DFT results

| Crystal | Symmetry | System | Functional | Remark | Result |
|---|---|---|---|---|---|
| elementary step CoH(PF3)3* + * → Co(PF3)3* + H* on CoSi2(111) with Si termination | - | - | harmonic transition-state theory on rev-vdW-DF2 | this method missed its lab check on barriers | log10 k_fwd (s⁻¹) at 200 °C 8.9; log10 k_fwd (s⁻¹) at 300 °C 9.5; log10 k_fwd (s⁻¹) at 400 °C 10.0; log10 of the site-normalized backward rate constant in s⁻¹ at unit coverages, 300 °C 7.8 |
| bare W(110) surface | - | surface W atom (bonded to H and 10 W, and to C and Hf of the adsorbate; 0.1 Å above the adsorbate-free surface's top heavy atom) beside reacted HfCp2Cl2 (split into C10H9ClHf (on W), H (on W) and Cl (on W)), coverage 0.88 per nm² | r2SCAN ΔSCF on r2SCAN+rVV10 geometries | its lab check passed, but had no case like this; other products may be lower | W 4f7/2 binding energy (referenced to the Fermi level, calibrated to one measured line) 31.27 eV; binding energy offset of the tungsten 4f7/2 photoemission peak from the substrate's own peak -0.12 eV; W 4f7/2 initial-state shift vs. the substrate line -0.08 eV; relaxation contribution to the W 4f7/2 chemical shift with respect to the substrate peak -0.04 eV |
| am-InGaZnO4 | - | O atom (bonded to 2 In, 1 Ga and 1 Zn; 3.16 Å from the defect) at interstitial H (charge -1; as H on metal; nearest metals Zn at 1.7 Å, In at 2.1 Å, Zn at 2.9 Å, Ga at 3.0 Å and In at 3.2 Å) | DFT (r2SCAN) | such values missed their lab check; a learned potential made the glass; usually not the lowest form at this charge; includes a lasting rearrangement of the glass | ¹⁷O C_Q 3.52 MHz; electric field gradient asymmetry parameter 0.66 |
| shorted metal-ferroelectric-metal structure of Pca2_1 Hf0.5Zr0.5O2(001) with Ti-terminated TiN(111) as top and bottom electrodes | - | 8 cation planes thick, ordered alloy, rock-salt TiN strained to fit the film, abrupt single-domain model, polarization counted from cubic fluorite, with 1/6 O added for each outermost cation at its top interface, polarized away from the top interface | PBEsol on r2SCAN+rVV10 geometries | not checked against measurements; the film became distorted at an interface | out-of-plane electric field in the film (negative when opposite to the polarization) -1.1 MV/cm |
| 4H-SiC | P6_3mc | Ta_Si, 4H polytype, quasi-cubic (k) Si site, charge +1, no free-carrier scattering, 1e20 defects/cm³, averaged over directions | HSE06 (partly with r2SCAN force constants) + T-matrix and Boltzmann transport | the same calculation in r2SCAN missed its lab check on dopants that give free carriers; from a small supercell, whose images affect the defect strongly | κ_lat at 300 K with the defects modeled as pure mass disorder 149 W/(m·K) |
| gaseous CF3COOH⁺ | - | doublet, cation of: trifluoroacetic acid | ωB97X-D3(BJ) | - | maximum Hirshfeld spin population on a single F atom 0.08; minimum C atomic spin population (Hirshfeld) 0.11; maximum Hirshfeld spin population on a single C atom 0.17; Hirshfeld spin population on the OH group 0.05; Hirshfeld spin population on the O atom not bonded to H 0.46 |
| amorphous Si3N4 with 4.3 NH2 and 4.3 NH per nm² | - | reaction [C4H7O2]* + Mo(CO)6 → [C4H7O2]Mo(CO)5* + CO at a full inhibitor layer of butanoic acid (bound by nPrCOOH + NH2* → C4H7O2* + NH3; 4.3 per nm²), less one molecule per cell,, 1.16 nm² cell | r2SCAN+rVV10 | one patch of a glass that a learned potential made; the slab has a lower form | reacting Mo···O separation at the transition state 2.79 Å; reacting Mo···C separation at the transition state 2.98 Å |
| gaseous SnH3(vinyl) | - | name: trihydrido(vinyl)tin | binary-encounter-Bethe (BEB) theory on Hartree-Fock orbitals with an ωB97M-V threshold | not checked against measurements | total electron-impact ionization cross section Q_ion(12 eV) 0.350 Å²; total electron-impact ionization cross section Q_ion(15 eV) 1.79 Å²; total electron-impact ionization cross section Q_ion(20 eV) 4.17 Å²; total electron-impact ionization cross section Q_ion(30 eV) 7.42 Å²; total electron-impact ionization cross section Q_ion(50 eV) 9.62 Å²; total electron-impact ionization cross section Q_ion(70 eV) 9.83 Å² |
| the reaction HCOOH* → HCOO* + H* on Mo(110) precovered with 10.7 O per nm² | - | 1.12 nm² cell | harmonic transition-state theory on r2SCAN+rVV10//rev-vdW-DF2 | the same calculation in rev-vdW-DF2 missed its lab check on clean surfaces' barriers; the layer has a lower arrangement that the search missed; counts from the reactant's rearranged layer; the top may be too high, as its layer is in a higher form than the reactant's; any barrier to entering the layer is left out | log10 γ (reaction probability per gas-phase collision with the surface, no blocking by the layer, 300 °C) -1.2 |
| a-Al2O3 with an OH site density of 7.2 sites/nm² | - | reaction C4H12NSi* + H2O → C4H13NOSi + H* at a full inhibitor layer of bis(dimethylamino)dimethylsilane (bound by SiMe2(NMe2)2 + H* → SiC4H12N* + C2H7N; 1.8 per nm²), 1.11 nm² cell, gas at 10 Pa | transition-state theory on ωB97M-V//r2SCAN+rVV10 | r2SCAN+rVV10 missed its lab check on layers' densities and losses; a higher saddle may lie on the way; one patch of a glass that a learned potential made; the slab has a lower form; with estimated vibrations | log10 of the forward rate constant from the adsorbed state (s⁻¹) at 250 °C -5.7 |
| amorphous SiO2 | - | one NH3 molecule, at one cell's lowest site, centred 2.48 Å from the nearest atom of the undisturbed glass, closest contact N to Si 2.02 Å, at rest | r2SCAN+rVV10 | a learned potential made the glass | ω_harm of the guest (7th highest mode, fixed host) 770 cm⁻¹; ω_harm of the guest (8th highest mode, fixed host) 750 cm⁻¹; ω_harm of the guest (9th highest mode, fixed host) 370 cm⁻¹; ω_harm of the guest (10th highest mode, fixed host) 230 cm⁻¹; ω_harm of the guest (11th highest mode, fixed host) 190 cm⁻¹; ω_harm of the guest (12th highest mode, fixed host) 180 cm⁻¹ |
| H_i near the SiO2/Si0.75Ge0.25(110) interface, Si0.75Ge0.25 strained to Si | - | 0.6 Å into the Si0.75Ge0.25 from interface 2, bonded to 1 O at charge +1, bonded to 1 Si at charge -1 | hybrid DFT (HSE06) | one site in one model; this method missed its lab check | isotropic 29Si hyperfine parameter at the most spin-polarized atom in charge state 0 -247.2 MHz |
| surface reaction CpH(ads) → Cp(ads) + H(ads) on NiAl(110) with Al/Ni termination | - | - | optB88-vdW//rev-vdW-DF2 | not checked against measurements | surface reaction energy ΔE, each adsorbate in its own cell -0.22 eV |
| pristine Ru(0001) | - | tricarbonyl(trimethylenemethane)ruthenium adsorbed on a full inhibitor layer of pivalic acid (bound by tBuCOOH → C5H9O2* + ½ H2; 3.8 per nm²), 1.57 nm² cell, gas at 10 Pa | transition-state theory on rev-vdW-DF2//r2SCAN+rVV10 | not checked against measurements; with estimated vibrations | log10(equilibrium coverage) of the molecularly adsorbed species at 250 °C, as a fraction of sites and with reactions neglected -9.7 |
| Pca2₁ Hf0.5Zr0.5O2 with 6.25% La on cation sites, compensated by vacancies on 1.56% of O sites | - | (001) film at +1% biaxial strain, one quasi-random Hf15Zr15La2O63 cell, uniform polarization reversal with the polar and spacer layers swapping roles | r2SCAN+rVV10 | - | transition-state volume per cation 34.95 Å3; theoretical electronic band gap (at the transition state) 3.84 eV |
| H-terminated Si(111) (one H per surface Si atom) | - | etch step (*Si)GeH2Cl + HF(g) → *SiH + GeH2ClF(g) (HF breaking the last Ge-Si back bond), 1.15 nm² cell | transition-state theory on r2SCAN+rVV10 | this method missed its lab check on barriers | log10 of the elementary-step rate per free surface site in s⁻¹ from the gas at p = 1 Torr and T = 25 °C -24.5; log10 of the elementary-step rate per free surface site in s⁻¹ from the gas at p = 1 Torr and T = 250 °C -12.7; log10 of the elementary-step rate per free surface site in s⁻¹ from the gas at p = 1 Torr and T = 600 °C -6.4; log10(k/s⁻¹) for barrier crossing from the adsorbed state at 25 °C -20.1; log10(k/s⁻¹) for barrier crossing from the adsorbed state at 250 °C -6.4; log10(k/s⁻¹) for barrier crossing from the adsorbed state at 600 °C 0.9 |
| the gas-phase dissociative electron attachment e⁻ + Ge(O)Me → GeMe⁻ + O | - | - | B2GP-PLYP-D3(BJ)//ωB97X-D3(BJ) | not checked against measurements | thermochemical threshold Eth(0 K) 3.89 eV |
| bare tetragonal SrTiO3(001), SrO-ended | - | etch step *OH + *OH → *O + H2O(g) (H2O forming from OH and a neighbouring OH; once the site has reacted with 2 HBr), 1.21 nm² cell | HSE06-D3(BJ)//r2SCAN+rVV10 | not checked against measurements; a higher saddle may lie on the way; the initial surface may have a lower form; the saddle covers only a later part of the step | forward activation energy 0.45 eV; overall activation energy with desorption included, taken as the largest climb from any state to a later one 1.50 eV |
| Ni(PF3)3 + SiH2Cl2 → Ni(SiH2Cl)Cl(PF3)3 (gas phase, oxidative addition) | - | - | ωB97M-V//ωB97X-D3(BJ) | this method missed its lab check on transition metals' reaction enthalpies; a species has a lower, rearranged form | enthalpy change from reactants to products at 298 K 11.9 kJ mol⁻¹; ΔG of reaction at 100 °C and 1 bar 82.8 kJ mol⁻¹; ΔG of reaction at 200 °C and 1 bar 102.3 kJ mol⁻¹; ΔG of reaction at 300 °C and 1 bar 121.6 kJ mol⁻¹; ΔG of reaction at 400 °C and 1 bar 140.8 kJ mol⁻¹ |
| clean TiSi2(001) with the C54 structure | - | aniline adsorbed, 1.57 nm² cell, gas at 10 Pa | transition-state theory on rev-vdW-DF2//r2SCAN+rVV10 | not checked against measurements; includes a rearrangement of the surface; the slab has a lower form | log10(equilibrium coverage) of the molecularly adsorbed species at 250 °C, as a fraction of sites and with reactions neglected -0.2 |
| Se_ad on free-standing ML 2H-WSe2 at 2% tensile biaxial strain | - | - | hybrid DFT (HSE06) | not checked against measurements | binding energy of the free neutral atom to the sheet (positive if bound) 0.96 eV |
| rearranged configuration of clean monoclinic HfO2(001) after HCl adsorption at 5.7 molecules/nm² | - | 1.05 nm² cell | r2SCAN+rVV10 | a rebuilt layer, which a real surface needn't reach | ⟨q_Bader⟩, added Cl, CN_Hf = 2 -0.69 e; mean Cl-Hf bond distance for added Cl coordinated to 2 Hf 2.635 Å |
| dissociative electron attachment to gas-phase IrOF4 yielding IrOF3⁻ + F | - | - | r2SCAN-D4//ωB97X-D3(BJ) | not checked against measurements; a ground state's spin is unsure | thermochemical threshold Eth(0 K) -1.05 eV |
| Y-doped rutile TiO2 with 2 Y replacing Ti and 1 O vacancy per 8 formula units | - | lowest arrangement found, (110) film at +2% biaxial strain, space group Imm2, the ideal rutile cell's axes a ≤ b | r2SCAN+rVV10 | not checked against measurements; for one orientation of the dopants | a-axis lattice constant 4.751 Å; b-axis lattice constant 4.751 Å; c-axis length 3.205 Å; volume per f.u. 36.08 Å3; greatest deviation of any interaxial angle from 90° 4.1 ° |